When a single Na adatom on free-standing pristine monolayer 1H-MoS2 under 6% biaxial tensile strain (where it lands, in a periodic sheet of 81 atoms) is calculated with r²SCAN+rVV10 (remark: the spin state depends on the k-mesh), the highest occupied eigenvalue aligned to the electrostatic vacuum potential on the atom's side is -4.72 eV and the E_LUMO vs. vacuum level on the side with the atom is -4.58 eV.

When one Al atom on free-standing pristine monolayer 1H-WSe2, at 4% biaxial tension (where it lands, in a periodic sheet of 81 atoms) is calculated with r²SCAN+rVV10 (remark: the spin state depends on the k-mesh), the highest occupied eigenvalue aligned to the electrostatic vacuum potential on the atom's side is -4.25 eV and the E_LUMO vs. vacuum level on the side with the atom is -4.15 eV.

When Ta single atom + V_Se(top) + V_Se(bottom), same column, in free-standing 1H-WSe2 monolayer (where it lands, in a periodic sheet of 79 atoms) is calculated with HSE06+rVV10 on r²SCAN+rVV10 geometries, the highest occupied eigenvalue aligned to the electrostatic vacuum potential on the atom's side is -4.69 eV and the E_LUMO vs. vacuum level on the side with the atom is -3.78 eV.

When one K atom on free-standing monolayer 1T-SnS2 with two S vacancies, one in each face and as close as they can be (where it lands, in a periodic sheet of 46 atoms) is calculated with r²SCAN+rVV10, the highest occupied eigenvalue aligned to the electrostatic vacuum potential on the atom's side is -4.84 eV and the E_LUMO vs. vacuum level on the side with the atom is -4.41 eV.

We ran HSE06+rVV10 on r²SCAN+rVV10 geometries on single Ag atom on S-deficient freestanding monolayer 1T-ZrS2, one S atom removed from the top surface (where it lands from above, in a periodic sheet of 47 atoms) (remark: the spin state depends on the k-mesh) and found that its highest occupied eigenvalue aligned to the electrostatic vacuum potential on the atom's side is -5.19 eV and its E_LUMO vs. vacuum level on the side with the atom is -4.90 eV.

We ran HSE06+rVV10 on r²SCAN+rVV10 geometries on one Pt atom on free-standing pristine monolayer h-BN, at 6% biaxial tension (where it lands, in a periodic sheet of 72 atoms) and found that its highest occupied eigenvalue aligned to the electrostatic vacuum potential on the atom's side is -6.09 eV and its E_LUMO vs. vacuum level on the side with the atom is -2.99 eV.

We ran HSE06+rVV10 on r²SCAN+rVV10 geometries on one Mo atom on free-standing monolayer 1H-MoS2 with Nb in place of one Mo (where it lands, in a periodic sheet of 81 atoms) and found that its highest occupied eigenvalue aligned to the electrostatic vacuum potential on the atom's side is -5.45 eV and its E_LUMO vs. vacuum level on the side with the atom is -3.83 eV.

We ran HSE06+rVV10 on r²SCAN+rVV10 geometries on one Na atom on unsupported monolayer h-BN with a hole formed by removing one N and its three neighbours, its 6 rim atoms replaced with O (where it lands, in a periodic sheet of 68 atoms) and found that its highest occupied eigenvalue aligned to the electrostatic vacuum potential on the atom's side is -1.91 eV and its E_LUMO vs. vacuum level on the side with the atom is -1.61 eV.